DFT results

- La₂AlLuO₆ (space group P3m1, no. 156): HSE06@PBE computed E_gap 3.96 eV
- LiNbO3 (space group Pm-3m): AM05 ΔE_f -2.39 eV/atom [expt.: LiNbO3 (R3c): formation enthalpy -1338 kJ/mol]